Relaxed structures from a DFT study of a neutral Se atom on As's site in clean GaAs(001)-β2(2×4)

They can include metastable forms and reference structures, such as a clean host or a free molecule. Learned potentials proposed many of the starting structures, and made any amorphous part.

A slab (As87Ga76H24Se, net moment 1 μB), relaxed in r2SCAN+rVV10 with the first 56 atoms held:
188
Lattice="15.9741 0 0 0 15.9741 0 0 0 27.5" pbc="T T F"
H 0.833 0 6
H 3.16 0 6
H 7.154 0 6
H 8.82 0 6
H 11.147 0 6
H 15.141 0 6
H 3.16 3.994 6
H 4.827 3.994 6
H 7.154 3.994 6
H 11.147 3.994 6
H 12.814 3.994 6
H 15.141 3.994 6
H 0.833 7.987 6
H 3.16 7.987 6
H 7.154 7.987 6
H 8.82 7.987 6
H 11.147 7.987 6
H 15.141 7.987 6
H 3.16 11.981 6
H 4.827 11.981 6
H 7.154 11.981 6
H 11.147 11.981 6
H 12.814 11.981 6
H 15.141 11.981 6
As 1.997 0 6.994
As 5.99 0 6.994
As 9.984 0 6.994
As 13.977 0 6.994
As 1.997 3.994 6.994
As 5.99 3.994 6.994
As 9.984 3.994 6.994
As 13.977 3.994 6.994
As 1.997 7.987 6.994
As 5.99 7.987 6.994
As 9.984 7.987 6.994
As 13.977 7.987 6.994
As 1.997 11.981 6.994
As 5.99 11.981 6.994
As 9.984 11.981 6.994
As 13.977 11.981 6.994
Ga 1.997 1.997 8.406
Ga 5.99 1.997 8.406
Ga 9.984 1.997 8.406
Ga 13.977 1.997 8.406
Ga 1.997 5.99 8.406
Ga 5.99 5.99 8.406
Ga 9.984 5.99 8.406
Ga 13.977 5.99 8.406
Ga 1.997 9.984 8.406
Ga 5.99 9.984 8.406
Ga 9.984 9.984 8.406
Ga 13.977 9.984 8.406
Ga 1.997 13.977 8.406
Ga 5.99 13.977 8.406
Ga 9.984 13.977 8.406
Ga 13.977 13.977 8.406
As 0.02 2.023 9.823
As 4.007 1.957 9.829
As 8.013 2.026 9.83
As 12.001 1.954 9.822
As 0.02 5.964 9.812
As 4.015 6.032 9.809
As 8.004 5.959 9.809
As 11.999 6.036 9.812
As 4.008 9.943 9.829
As 12.001 9.939 9.822
As 0.02 10.006 9.823
As 8.013 10.01 9.83
As 8.004 13.946 9.808
As 0.02 13.952 9.812
As 4.015 14.019 9.808
As 11.999 14.023 9.811
Ga 0.098 4 11.244
Ga 4.038 4.009 11.186
Ga 12.038 4 11.176
Ga 0.047 7.978 11.224
Ga 8.051 7.97 11.216
Ga 0.101 11.985 11.238
Ga 4.038 11.994 11.184
Ga 12.038 11.987 11.171
Ga 0.049 15.969 11.221
Ga 8.048 15.959 11.213
Ga 8.105 4.008 11.255
Ga 4.092 7.972 11.281
Ga 12.09 7.98 11.288
Ga 8.102 11.993 11.251
Ga 4.091 15.961 11.278
Ga 12.09 15.969 11.285
As 2.076 4.028 12.645
As 6.054 3.992 12.59
As 10.096 4.026 12.648
As 14.038 4.015 12.592
As 2.076 12.016 12.642
As 6.054 11.977 12.587
As 10.094 12.012 12.641
As 14.041 11.997 12.584
As 2.059 7.954 12.655
As 6.086 7.982 12.681
As 10.051 7.951 12.657
As 14.07 7.964 12.705
As 2.06 15.946 12.654
As 10.049 15.942 12.652
As 6.083 15.971 12.677
As 14.072 15.957 12.699
Ga 2.098 2.015 13.997
Ga 6.07 2.028 14.043
Ga 10.033 2.009 13.997
Ga 14.049 2.045 14.023
Ga 6.07 5.951 14.042
Ga 2.093 10 13.99
Ga 6.071 10.014 14.043
Ga 10.035 9.999 13.992
Ga 14.049 10.03 14.021
Ga 6.065 13.939 14.034
Ga 14.04 5.938 14.109
Ga 2 5.973 14.135
Ga 10.141 5.971 14.141
Ga 14.055 13.925 14.088
Ga 2.003 13.963 14.129
Ga 10.129 13.959 14.126
As 0.117 2.048 15.372
As 12.013 2.03 15.373
As 4.071 2.051 15.443
As 8.063 2.06 15.443
As 0.116 10.035 15.37
As 4.066 10.038 15.435
As 8.069 10.028 15.444
As 12.012 10.016 15.371
As 8.066 13.913 15.447
As 4.066 5.937 15.455
As 8.072 5.917 15.454
As 4.066 13.93 15.45
As 0.001 5.954 15.611
As 12.124 5.958 15.634
As 0.006 13.944 15.604
As 12.13 13.946 15.598
Ga 8.082 0 16.73
Ga 4.042 7.993 16.739
Ga 8.111 7.965 16.745
Ga 4.056 0.005 16.75
Ga 12.306 0.113 16.827
Ga 15.804 0.123 16.823
Ga 15.791 8.112 16.822
Ga 12.269 8.12 16.862
Ga 12.18 3.848 17.004
Ga 15.878 3.869 16.987
Ga 4.121 3.992 16.965
Ga 8.048 3.996 16.984
Ga 12.225 11.858 16.964
Ga 15.887 11.863 16.98
Ga 4.112 11.982 16.951
Ga 8.021 11.972 16.954
As 1.965 0.018 18.096
As 6.073 0.012 18.077
As 1.954 8.004 18.092
As 6.075 8.018 18.052
As 10.155 7.96 18.127
As 10.169 15.962 18.081
As 14.057 0.701 18.44
As 2.076 3.978 18.398
As 10.053 3.973 18.418
As 14.053 8.703 18.443
As 2.076 11.977 18.395
As 10.064 11.978 18.389
As 14.047 3.226 18.502
As 6.083 3.978 18.507
As 14.05 11.228 18.497
As 6.065 11.991 18.492
Ga 9.481 1.839 19.443
Ga 2.634 6.129 19.44
Ga 9.471 9.848 19.419
Ga 2.664 14.123 19.443
Ga 9.468 14.112 19.441
Ga 2.685 1.855 19.474
Ga 2.665 9.849 19.462
Ga 5.977 6.21 19.646
Ga 6.03 9.791 19.712
Ga 6.068 14.197 19.727
Ga 6.08 1.773 19.76
Ga 10.07 6.12 19.779
Se 7.982 6.803 21.075
As 8.036 1.236 21.246
As 4.113 6.727 21.223
As 4.118 9.236 21.248
As 7.992 9.275 21.223
As 4.122 14.707 21.239
As 8.017 14.704 21.237
As 4.132 1.24 21.265

A slab (As87Ga76H24Se, net moment 1 μB), relaxed in r2SCAN+rVV10 with the first 56 atoms held:
188
Lattice="15.9741 0 0 0 15.9741 0 0 0 27.5" pbc="T T F"
H 0.833 0 6
H 3.16 0 6
H 7.154 0 6
H 8.82 0 6
H 11.147 0 6
H 15.141 0 6
H 3.16 3.994 6
H 4.827 3.994 6
H 7.154 3.994 6
H 11.147 3.994 6
H 12.814 3.994 6
H 15.141 3.994 6
H 0.833 7.987 6
H 3.16 7.987 6
H 7.154 7.987 6
H 8.82 7.987 6
H 11.147 7.987 6
H 15.141 7.987 6
H 3.16 11.981 6
H 4.827 11.981 6
H 7.154 11.981 6
H 11.147 11.981 6
H 12.814 11.981 6
H 15.141 11.981 6
As 1.997 0 6.994
As 5.99 0 6.994
As 9.984 0 6.994
As 13.977 0 6.994
As 1.997 3.994 6.994
As 5.99 3.994 6.994
As 9.984 3.994 6.994
As 13.977 3.994 6.994
As 1.997 7.987 6.994
As 5.99 7.987 6.994
As 9.984 7.987 6.994
As 13.977 7.987 6.994
As 1.997 11.981 6.994
As 5.99 11.981 6.994
As 9.984 11.981 6.994
As 13.977 11.981 6.994
Ga 1.997 1.997 8.406
Ga 5.99 1.997 8.406
Ga 9.984 1.997 8.406
Ga 13.977 1.997 8.406
Ga 1.997 5.99 8.406
Ga 5.99 5.99 8.406
Ga 9.984 5.99 8.406
Ga 13.977 5.99 8.406
Ga 1.997 9.984 8.406
Ga 5.99 9.984 8.406
Ga 9.984 9.984 8.406
Ga 13.977 9.984 8.406
Ga 1.997 13.977 8.406
Ga 5.99 13.977 8.406
Ga 9.984 13.977 8.406
Ga 13.977 13.977 8.406
As 0.02 2.019 9.822
As 4.007 1.957 9.829
As 8.013 2.024 9.829
As 12.001 1.953 9.822
As 0.02 5.966 9.812
As 4.015 6.034 9.809
As 8.004 5.961 9.809
As 12 6.037 9.811
As 4.008 9.944 9.829
As 12.001 9.94 9.823
As 0.02 10.008 9.823
As 8.013 10.012 9.83
As 0.02 13.949 9.812
As 8.004 13.945 9.809
As 4.015 14.018 9.808
As 11.999 14.023 9.811
Ga 0.101 3.999 11.238
Ga 4.038 4.01 11.185
Ga 12.038 4.001 11.172
Ga 0.047 7.981 11.224
Ga 8.051 7.973 11.216
Ga 0.098 11.984 11.244
Ga 4.038 11.995 11.187
Ga 12.038 11.988 11.175
Ga 0.05 15.964 11.221
Ga 8.048 15.958 11.213
Ga 8.102 4.007 11.251
Ga 4.092 7.974 11.281
Ga 12.09 7.982 11.287
Ga 8.104 11.993 11.255
Ga 4.091 15.96 11.279
Ga 12.09 15.967 11.286
As 2.075 4.024 12.642
As 6.054 3.997 12.588
As 10.094 4.027 12.641
As 14.042 4.014 12.584
As 2.075 12.012 12.645
As 6.054 11.981 12.59
As 10.095 12.013 12.647
As 14.038 11.996 12.592
As 2.058 7.954 12.654
As 6.086 7.985 12.681
As 10.051 7.956 12.656
As 14.069 7.972 12.705
As 2.06 15.936 12.655
As 10.049 15.939 12.652
As 6.084 15.969 12.677
As 14.073 15.955 12.698
Ga 2.096 2.008 13.991
Ga 6.065 2.03 14.034
Ga 10.035 2.011 13.988
Ga 14.054 2.046 14.015
Ga 6.073 5.955 14.044
Ga 2.092 9.998 13.996
Ga 6.069 10.018 14.044
Ga 10.046 9.999 14.001
Ga 14.039 10.033 14.036
Ga 6.072 13.94 14.043
Ga 14.05 5.939 14.092
Ga 2 5.971 14.13
Ga 10.128 5.971 14.131
Ga 14.05 13.926 14.095
Ga 2.004 13.955 14.137
Ga 10.126 13.96 14.136
As 0.119 2.044 15.37
As 4.068 2.038 15.435
As 12.016 2.033 15.363
As 8.062 2.055 15.431
As 0.114 10.034 15.375
As 4.068 10.032 15.44
As 12.009 10.019 15.398
As 8.069 10.05 15.439
As 4.063 5.93 15.451
As 8.072 5.941 15.461
As 4.069 13.917 15.459
As 8.066 13.906 15.46
As 0.002 5.955 15.606
As 12.127 5.961 15.604
As 0.003 13.939 15.608
As 12.128 13.948 15.605
Ga 8.081 0 16.73
Ga 4.041 7.983 16.739
Ga 8.114 8.011 16.75
Ga 12.304 0.122 16.824
Ga 15.805 0.121 16.823
Ga 15.789 8.11 16.824
Ga 4.056 15.97 16.75
Ga 12.276 8.091 16.859
Ga 12.224 3.869 16.963
Ga 15.888 3.87 16.979
Ga 4.112 3.979 16.951
Ga 8.02 3.989 16.953
Ga 12.185 11.872 17.001
Ga 15.876 11.858 16.988
Ga 4.121 11.968 16.966
Ga 8.05 11.963 16.987
As 1.965 0.008 18.097
As 10.168 0.037 18.08
As 1.953 7.997 18.092
As 6.075 7.959 18.05
As 10.158 8.043 18.129
As 6.073 15.965 18.077
As 14.056 0.708 18.436
As 2.076 3.971 18.396
As 10.063 3.97 18.388
As 14.049 8.695 18.448
As 2.075 11.968 18.399
As 10.055 11.973 18.419
As 14.05 3.234 18.494
As 6.064 3.962 18.491
As 14.041 11.222 18.505
As 6.083 11.973 18.508
Ga 2.648 6.121 19.432
Ga 9.492 6.124 19.387
Ga 2.668 14.114 19.445
Ga 9.501 14.129 19.413
Ga 2.682 1.847 19.472
Ga 9.451 1.858 19.469
Ga 2.653 9.84 19.47
Ga 6.069 1.762 19.744
Ga 6.03 6.169 19.694
Ga 5.978 9.748 19.664
Ga 6.081 14.186 19.742
Ga 10.054 9.853 19.807
Se 7.974 9.14 21.095
As 4.11 6.707 21.224
As 8 6.667 21.196
As 4.122 9.216 21.247
As 4.125 14.703 21.241
As 8.045 14.707 21.22
As 4.13 1.236 21.262
As 8.011 1.238 21.26

A slab (As87Ga76H24Se, net moment 1 μB), relaxed in r2SCAN+rVV10 with the first 56 atoms held:
188
Lattice="15.9741 0 0 0 15.9741 0 0 0 27.5" pbc="T T F"
H 0.833 0 6
H 3.16 0 6
H 7.154 0 6
H 8.82 0 6
H 11.147 0 6
H 15.141 0 6
H 3.16 3.994 6
H 4.827 3.994 6
H 7.154 3.994 6
H 11.147 3.994 6
H 12.814 3.994 6
H 15.141 3.994 6
H 0.833 7.987 6
H 3.16 7.987 6
H 7.154 7.987 6
H 8.82 7.987 6
H 11.147 7.987 6
H 15.141 7.987 6
H 3.16 11.981 6
H 4.827 11.981 6
H 7.154 11.981 6
H 11.147 11.981 6
H 12.814 11.981 6
H 15.141 11.981 6
As 1.997 0 6.994
As 5.99 0 6.994
As 9.984 0 6.994
As 13.977 0 6.994
As 1.997 3.994 6.994
As 5.99 3.994 6.994
As 9.984 3.994 6.994
As 13.977 3.994 6.994
As 1.997 7.987 6.994
As 5.99 7.987 6.994
As 9.984 7.987 6.994
As 13.977 7.987 6.994
As 1.997 11.981 6.994
As 5.99 11.981 6.994
As 9.984 11.981 6.994
As 13.977 11.981 6.994
Ga 1.997 1.997 8.406
Ga 5.99 1.997 8.406
Ga 9.984 1.997 8.406
Ga 13.977 1.997 8.406
Ga 1.997 5.99 8.406
Ga 5.99 5.99 8.406
Ga 9.984 5.99 8.406
Ga 13.977 5.99 8.406
Ga 1.997 9.984 8.406
Ga 5.99 9.984 8.406
Ga 9.984 9.984 8.406
Ga 13.977 9.984 8.406
Ga 1.997 13.977 8.406
Ga 5.99 13.977 8.406
Ga 9.984 13.977 8.406
Ga 13.977 13.977 8.406
As 0.02 2.024 9.824
As 4.008 1.959 9.829
As 8.013 2.026 9.83
As 12 1.956 9.824
As 0.021 5.964 9.813
As 4.015 6.031 9.808
As 8.004 5.958 9.809
As 11.999 6.036 9.812
As 4.008 9.942 9.829
As 12.001 9.938 9.823
As 0.02 10.005 9.823
As 8.014 10.009 9.83
As 8.005 13.947 9.805
As 0.021 13.951 9.812
As 4.014 14.02 9.805
As 11.999 14.024 9.812
Ga 0.101 4.001 11.247
Ga 4.037 4.01 11.189
Ga 12.038 4.003 11.179
Ga 0.048 7.978 11.225
Ga 8.052 7.969 11.214
Ga 0.101 11.984 11.24
Ga 4.036 11.996 11.179
Ga 8.104 11.994 11.247
Ga 12.038 11.986 11.172
Ga 0.048 15.968 11.221
Ga 8.05 15.958 11.211
Ga 8.103 4.008 11.257
Ga 4.089 7.971 11.28
Ga 12.092 7.979 11.289
Ga 4.09 15.96 11.277
Ga 12.091 15.97 11.286
As 6.054 3.991 12.593
As 14.04 4.015 12.593
As 2.079 12.012 12.643
As 6.053 11.982 12.578
As 10.092 12.012 12.643
As 14.04 11.998 12.584
As 2.078 4.028 12.652
As 10.092 4.027 12.652
As 10.049 7.95 12.659
As 2.06 7.95 12.659
As 6.085 7.979 12.678
As 14.071 7.964 12.706
As 2.058 15.944 12.651
As 10.05 15.944 12.651
As 6.085 15.97 12.67
As 14.071 15.96 12.699
Ga 2.098 2.009 14.001
Ga 6.065 2.023 14.043
Ga 10.033 2.009 14.001
Ga 14.052 2.047 14.028
Ga 6.066 5.953 14.043
Ga 2.094 9.997 13.993
Ga 6.065 10.017 14.026
Ga 10.037 9.997 13.993
Ga 14.052 10.031 14.019
Ga 6.066 13.941 14.029
Ga 14.053 5.937 14.11
Ga 1.997 5.972 14.146
Ga 10.136 5.972 14.146
Ga 14.053 13.927 14.087
Ga 2.002 13.963 14.127
Ga 10.13 13.962 14.127
As 0.118 2.05 15.375
As 12.013 2.035 15.376
As 4.071 2.051 15.442
As 8.06 2.062 15.441
As 0.117 10.034 15.37
As 4.078 10.04 15.44
As 8.054 10.05 15.439
As 12.014 10.019 15.371
As 4.067 13.93 15.444
As 8.065 13.92 15.443
As 4.073 5.918 15.47
As 8.061 5.908 15.469
As 0.004 5.951 15.625
As 12.129 5.956 15.626
As 0.004 13.945 15.599
As 12.129 13.95 15.599
Ga 4.053 0.005 16.746
Ga 8.08 0.005 16.734
Ga 3.961 7.983 16.715
Ga 8.174 7.983 16.703
Ga 12.304 0.118 16.832
Ga 15.804 0.122 16.822
Ga 12.291 8.113 16.844
Ga 15.816 8.117 16.832
Ga 12.201 3.857 17.002
Ga 15.907 3.861 17.01
Ga 4.1 3.978 16.996
Ga 8.038 3.979 17.006
Ga 12.223 11.861 16.965
Ga 15.886 11.865 16.974
Ga 4.106 11.989 16.951
Ga 8.03 11.989 16.96
As 1.963 0.01 18.09
As 6.069 0.008 18.076
As 10.165 0.009 18.087
As 1.952 7.977 18.133
Se 6.07 7.993 18.065
As 10.175 7.974 18.131
As 14.058 0.699 18.441
As 2.075 3.989 18.423
As 10.065 3.989 18.427
As 14.057 8.702 18.441
As 2.072 11.981 18.389
As 10.067 11.981 18.391
As 14.052 3.224 18.507
As 6.067 3.982 18.515
As 14.052 11.228 18.493
As 6.066 11.986 18.483
Ga 2.681 9.857 19.432
Ga 9.454 9.855 19.432
Ga 2.662 14.123 19.442
Ga 9.472 14.122 19.442
Ga 2.672 1.856 19.458
Ga 9.463 1.856 19.457
Ga 2.421 6.123 19.644
Ga 9.722 6.124 19.653
Ga 6.069 14.197 19.732
Ga 6.069 1.772 19.76
Ga 6.069 6.145 19.809
Ga 6.068 9.837 19.797
As 4.121 6.754 21.233
As 8.014 6.755 21.236
As 4.123 9.256 21.233
As 8.013 9.257 21.234
As 4.119 14.705 21.238
As 8.018 14.705 21.24
As 4.116 1.239 21.253
As 8.021 1.239 21.253

A slab (As87Ga76H24Se, net moment 1 μB), relaxed in r2SCAN+rVV10 with the first 56 atoms held:
188
Lattice="15.9741 0 0 0 15.9741 0 0 0 27.5" pbc="T T F"
H 0.833 0 6
H 3.16 0 6
H 7.154 0 6
H 8.82 0 6
H 11.147 0 6
H 15.141 0 6
H 3.16 3.994 6
H 4.827 3.994 6
H 7.154 3.994 6
H 11.147 3.994 6
H 12.814 3.994 6
H 15.141 3.994 6
H 0.833 7.987 6
H 3.16 7.987 6
H 7.154 7.987 6
H 8.82 7.987 6
H 11.147 7.987 6
H 15.141 7.987 6
H 3.16 11.981 6
H 4.827 11.981 6
H 7.154 11.981 6
H 11.147 11.981 6
H 12.814 11.981 6
H 15.141 11.981 6
As 1.997 0 6.994
As 5.99 0 6.994
As 9.984 0 6.994
As 13.977 0 6.994
As 1.997 3.994 6.994
As 5.99 3.994 6.994
As 9.984 3.994 6.994
As 13.977 3.994 6.994
As 1.997 7.987 6.994
As 5.99 7.987 6.994
As 9.984 7.987 6.994
As 13.977 7.987 6.994
As 1.997 11.981 6.994
As 5.99 11.981 6.994
As 9.984 11.981 6.994
As 13.977 11.981 6.994
Ga 1.997 1.997 8.406
Ga 5.99 1.997 8.406
Ga 9.984 1.997 8.406
Ga 13.977 1.997 8.406
Ga 1.997 5.99 8.406
Ga 5.99 5.99 8.406
Ga 9.984 5.99 8.406
Ga 13.977 5.99 8.406
Ga 1.997 9.984 8.406
Ga 5.99 9.984 8.406
Ga 9.984 9.984 8.406
Ga 13.977 9.984 8.406
Ga 1.997 13.977 8.406
Ga 5.99 13.977 8.406
Ga 9.984 13.977 8.406
Ga 13.977 13.977 8.406
As 0.02 2.023 9.823
As 4.008 1.959 9.829
As 8.013 2.025 9.83
As 12 1.956 9.824
As 0.021 5.963 9.813
As 4.015 6.031 9.808
As 8.004 5.958 9.808
As 11.999 6.036 9.812
As 4.008 9.942 9.828
As 12 9.938 9.823
As 0.02 10.006 9.823
As 8.013 10.01 9.83
As 8.005 13.947 9.807
As 0.02 13.951 9.812
As 4.015 14.02 9.807
As 11.999 14.024 9.812
Ga 0.103 4 11.246
Ga 4.033 4.009 11.19
Ga 12.041 4.004 11.179
Ga 0.05 7.978 11.225
Ga 8.049 7.969 11.213
Ga 0.102 11.984 11.24
Ga 4.035 11.996 11.181
Ga 8.103 11.994 11.249
Ga 12.039 11.986 11.171
Ga 0.049 15.967 11.221
Ga 8.049 15.958 11.212
Ga 8.1 4.008 11.255
Ga 4.085 7.971 11.279
Ga 12.095 7.979 11.289
Ga 4.09 15.961 11.278
Ga 12.092 15.971 11.286
As 6.052 3.991 12.591
As 10.092 4.027 12.648
As 14.043 4.015 12.592
As 2.078 12.011 12.643
As 6.053 11.981 12.582
As 10.093 12.014 12.643
As 14.04 11.998 12.583
As 2.076 4.027 12.654
As 2.059 7.949 12.66
As 6.082 7.98 12.676
As 10.049 7.951 12.655
As 14.074 7.963 12.706
As 2.058 15.944 12.651
As 10.05 15.944 12.652
As 6.085 15.971 12.673
As 14.072 15.96 12.699
Ga 2.096 2.008 14.003
Ga 6.057 2.025 14.044
Ga 10.034 2.012 13.999
Ga 14.059 2.047 14.027
Ga 6.053 5.953 14.039
Ga 2.094 9.997 13.995
Ga 6.056 10.014 14.027
Ga 10.04 9.997 13.99
Ga 14.059 10.031 14.018
Ga 6.063 13.94 14.033
Ga 14.07 5.936 14.11
Ga 10.135 5.973 14.138
Ga 14.053 13.927 14.086
Ga 2.001 13.961 14.126
Ga 10.131 13.963 14.128
Ga 1.992 5.972 14.151
As 12.015 2.032 15.372
As 0.118 2.053 15.379
As 4.068 2.052 15.444
As 8.059 2.059 15.438
As 0.119 10.031 15.373
As 4.074 10.031 15.445
As 12.016 10.021 15.368
As 8.053 10.058 15.432
As 4.065 13.926 15.446
As 8.066 13.922 15.445
As 4.068 5.916 15.472
As 8.056 5.912 15.457
As 0.007 5.951 15.638
As 12.133 5.956 15.611
As 0.001 13.943 15.596
As 12.128 13.951 15.602
Ga 4.045 0.003 16.744
Ga 8.074 0.006 16.738
Ga 3.935 7.974 16.727
Ga 8.155 7.99 16.684
Ga 12.307 0.12 16.835
Ga 15.806 0.12 16.817
Ga 12.325 8.107 16.824
Ga 15.855 8.122 16.854
Ga 12.235 3.863 16.981
Ga 15.947 3.854 17.032
Ga 4.073 3.979 17.005
Ga 8.014 3.978 16.987
Ga 12.229 11.861 16.965
Ga 15.892 11.865 16.973
Ga 4.1 11.983 16.952
Ga 8.026 11.992 16.962
As 6.064 0.008 18.075
As 10.162 0.019 18.09
Se 6.066 7.992 18.056
As 10.18 7.997 18.098
As 1.957 15.972 18.087
As 1.961 7.94 18.167
As 14.06 0.7 18.44
As 2.08 4.008 18.449
As 10.065 3.977 18.401
As 14.064 8.702 18.44
As 2.069 11.974 18.391
As 10.066 11.983 18.392
As 14.059 3.226 18.505
As 6.055 3.988 18.509
As 14.055 11.227 18.493
As 6.065 11.985 18.484
Ga 2.654 1.86 19.434
Ga 2.68 9.843 19.428
Ga 9.463 9.859 19.442
Ga 2.66 14.114 19.436
Ga 9.468 14.128 19.444
Ga 9.449 1.854 19.476
Ga 9.505 6.118 19.452
Ga 6.063 14.197 19.732
Ga 6.054 1.776 19.754
Ga 6.017 6.153 19.808
Ga 6.066 9.833 19.793
Ga 2.179 6.13 19.855
As 4.099 1.24 21.235
As 8.022 6.73 21.207
As 8.02 9.231 21.227
As 4.133 9.261 21.233
As 4.113 14.707 21.232
As 8.013 14.706 21.242
As 8.002 1.24 21.264
As 4.127 6.767 21.253

A slab (As87Ga76H24Se, net moment 1 μB), relaxed in r2SCAN+rVV10 with the first 56 atoms held:
188
Lattice="15.9741 0 0 0 15.9741 0 0 0 27.5" pbc="T T F"
H 0.833 0 6
H 3.16 0 6
H 7.154 0 6
H 8.82 0 6
H 11.147 0 6
H 15.141 0 6
H 3.16 3.994 6
H 4.827 3.994 6
H 7.154 3.994 6
H 11.147 3.994 6
H 12.814 3.994 6
H 15.141 3.994 6
H 0.833 7.987 6
H 3.16 7.987 6
H 7.154 7.987 6
H 8.82 7.987 6
H 11.147 7.987 6
H 15.141 7.987 6
H 3.16 11.981 6
H 4.827 11.981 6
H 7.154 11.981 6
H 11.147 11.981 6
H 12.814 11.981 6
H 15.141 11.981 6
As 1.997 0 6.994
As 5.99 0 6.994
As 9.984 0 6.994
As 13.977 0 6.994
As 1.997 3.994 6.994
As 5.99 3.994 6.994
As 9.984 3.994 6.994
As 13.977 3.994 6.994
As 1.997 7.987 6.994
As 5.99 7.987 6.994
As 9.984 7.987 6.994
As 13.977 7.987 6.994
As 1.997 11.981 6.994
As 5.99 11.981 6.994
As 9.984 11.981 6.994
As 13.977 11.981 6.994
Ga 1.997 1.997 8.406
Ga 5.99 1.997 8.406
Ga 9.984 1.997 8.406
Ga 13.977 1.997 8.406
Ga 1.997 5.99 8.406
Ga 5.99 5.99 8.406
Ga 9.984 5.99 8.406
Ga 13.977 5.99 8.406
Ga 1.997 9.984 8.406
Ga 5.99 9.984 8.406
Ga 9.984 9.984 8.406
Ga 13.977 9.984 8.406
Ga 1.997 13.977 8.406
Ga 5.99 13.977 8.406
Ga 9.984 13.977 8.406
Ga 13.977 13.977 8.406
As 0.02 2.02 9.823
As 4.007 1.955 9.828
As 8.013 2.023 9.828
As 12.002 1.951 9.822
As 0.02 5.967 9.813
As 4.015 6.034 9.808
As 8.004 5.961 9.808
As 12 6.037 9.811
As 4.007 9.944 9.829
As 12.001 9.941 9.823
As 0.02 10.008 9.823
As 8.013 10.013 9.829
As 0.02 13.948 9.813
As 8.004 13.946 9.809
As 4.015 14.017 9.809
As 12 14.022 9.812
Ga 0.102 4 11.239
Ga 4.034 4.008 11.182
Ga 8.1 4.007 11.249
Ga 12.041 4.001 11.17
Ga 0.049 7.982 11.225
Ga 8.045 7.973 11.212
Ga 0.099 11.983 11.247
Ga 4.036 11.994 11.189
Ga 12.039 11.988 11.177
Ga 0.052 15.964 11.221
Ga 8.049 15.958 11.214
Ga 4.09 7.975 11.281
Ga 12.094 7.983 11.284
Ga 8.102 11.994 11.256
Ga 4.091 15.958 11.279
Ga 12.092 15.967 11.287
As 2.076 4.026 12.644
As 6.051 3.992 12.582
As 10.095 4.024 12.636
As 14.043 4.015 12.586
As 10.05 7.957 12.647
As 2.074 12.011 12.649
As 6.053 11.981 12.591
As 10.095 12.015 12.646
As 14.038 11.996 12.597
As 2.058 7.955 12.657
As 6.084 7.987 12.681
As 14.07 7.976 12.706
As 2.06 15.937 12.655
As 10.051 15.938 12.653
As 6.084 15.967 12.675
As 14.076 15.953 12.7
Ga 2.1 2.009 13.992
Ga 6.062 2.027 14.032
Ga 10.037 2.01 13.987
Ga 14.061 2.045 14.016
Ga 6.057 5.951 14.032
Ga 2.093 9.997 14.004
Ga 6.062 10.02 14.046
Ga 10.037 9.996 13.991
Ga 14.043 10.034 14.042
Ga 6.071 13.941 14.046
Ga 14.058 5.943 14.093
Ga 2.004 5.972 14.133
Ga 10.125 5.973 14.114
Ga 14.054 13.926 14.102
Ga 2.007 13.957 14.14
Ga 10.126 13.961 14.141
As 0.123 2.044 15.372
As 4.07 2.041 15.437
As 8.063 2.049 15.425
As 12.021 2.032 15.359
As 8.068 5.916 15.44
As 0.115 10.031 15.387
As 4.067 10.033 15.448
As 11.996 10.039 15.396
As 8.07 10.066 15.439
As 4.065 5.936 15.457
As 4.07 13.917 15.459
As 8.067 13.901 15.46
As 0.006 5.954 15.612
As 12.12 5.956 15.597
As 0.007 13.936 15.614
As 12.13 13.948 15.608
Ga 7.998 7.995 16.677
Ga 4.06 15.971 16.749
Ga 8.082 15.971 16.728
Ga 12.305 0.123 16.826
Ga 15.814 0.119 16.826
Ga 4.045 7.987 16.755
Ga 12.331 8.097 16.803
Ga 15.802 8.105 16.84
Ga 12.243 3.864 16.958
Ga 15.902 3.869 16.985
Ga 4.119 3.983 16.955
Ga 8.008 3.975 16.952
Ga 12.171 11.882 17.022
Ga 15.887 11.856 17.003
Ga 4.128 11.973 16.975
Ga 8.042 11.975 17.012
As 1.971 0.009 18.099
As 10.17 0.033 18.076
As 1.959 8.004 18.114
As 6.061 7.989 18.094
Se 10.089 8.01 18.093
As 6.077 15.97 18.075
As 14.06 0.708 18.435
As 2.086 3.976 18.402
As 10.069 3.968 18.363
As 10.056 11.943 18.433
As 2.084 11.961 18.409
As 14.059 3.233 18.497
As 6.069 3.974 18.5
As 14.03 8.693 18.455
As 14.037 11.22 18.509
As 6.076 11.963 18.518
Ga 2.67 6.125 19.445
Ga 9.408 6.062 19.436
Ga 2.675 14.111 19.447
Ga 9.501 14.113 19.402
Ga 2.692 1.848 19.472
Ga 9.456 1.856 19.468
Ga 2.687 9.841 19.498
Ga 6.077 1.767 19.74
Ga 6.072 6.182 19.724
Ga 6.087 14.179 19.729
Ga 6.124 9.764 19.759
Ga 9.969 9.861 19.92
As 4.134 6.71 21.236
As 8.022 6.725 21.245
As 4.137 14.704 21.236
As 8.05 14.703 21.211
As 4.141 1.237 21.261
As 8.017 1.236 21.257
As 4.154 9.219 21.259
As 8.004 9.203 21.28
